Q: What does r2SCAN give for orthorhombic MnFe₅Sn₂ [Amm2] (remark: doubtful: it includes the strain energy of another functional's geometry)?
A: The ΔH_mix relative to Mn₃Sn (P63/mmc) and Fe₃Sn (P63/mmc) is -17.30 meV per atom.